Q: What does DFT-PBEsol give for CsYSe2 (R3m)?
A: The electron effective mass m* is 0.50 mₑ.

Task: estimate the DFT (LDA) result for Cd1 Mg1 Se7 Zn5 (Cm).
Answer: electron effective mass m* 0.10 mₑ

Q: What does BEEF-vdW give for In3 P1 Se2 Te2 Zn1 (P1)?
A: The electron effective mass m* is 0.09 mₑ.

Task: estimate the r2SCAN+D3(BJ)-ATM result for Ba2 La2 O2 S1 Se2 (C2/m).
Answer: electron effective mass m* 0.70 mₑ